Simulation summary

crystal  symmetry  theory  result
Na2ReCl6  R-3, #148  DFT-HSE06  calculated minimum direct energy gap 3.09 eV
C22H34CoN2O20Zn  P-1, #2  r2SCAN+U+rVV10  mean Bader atomic volume of nitrogen 10.3 Å^3; mean Bader atomic volume of hydrogen 3.5 Å^3; mean Bader atomic volume of zinc 8.7 Å^3; mean Bader atomic volume of cobalt 10.6 Å^3; mean Bader atomic volume of carbon 8.1 Å^3; mean Bader atomic volume of oxygen 16.9 Å^3
La2Ni3IrSn4  P-4m2, #115  DFT-r2SCAN  bulk modulus B 107 GPa
LiSr2OsO6  Fm-3m, #225  DFT-r2SCAN  Os spin moment magnitude (with SOC) 0.41 μB; net spin moment with SOC 0.92 μB per formula unit
Ta4MoCr  P4/mmm, #123  DFT-r2SCAN  ρ × λ (worst axis) 27.0 ×10⁻¹⁶ Ω m²
Y3Pt9GaB2  P-3m1, #164  DFT-r2SCAN  PDOS(E_F) of yttrium 4d orbitals per eV per atom of Y 0.14; PDOS(E_F) of platinum 5d orbitals per eV per atom of Pt 0.085; PDOS(E_F) of gallium 4s orbitals per eV per atom of Ga 0.025; PDOS(E_F) of gallium 4p orbitals per eV per atom of Ga 0.13; PDOS(E_F) of boron 2p orbitals per eV per atom of B 0.15
Y3In3UTe8  R-3m, #166  r2SCAN+rVV10  per-atom electron population of the occupied Y(4d) states 1.9; per-atom electron population of the occupied In(5s) states 1.9; occupied In 5s band center relative to the valence band maximum -3.61 eV; per-atom electron population of the occupied In(5p) states 1.1; per-atom electron population of the occupied U(6d) states 2.4; per-atom electron population of the occupied U(5f) states 2.9
yttrium orthotantalate  P21/c, #14  DFT-r2SCAN  conduction-band density-of-states effective mass 1.3 m_0; conduction band effective density of states N_c at 300 K 3.6e+19 per cm³; energy separation between the two lowest conduction bands 0.78 eV; hole effective mass m_h* 2.9 m_0; hole density-of-states effective mass 3.4 m_0; effective density of states for holes at T = 300 K 1.6e+20 per cm³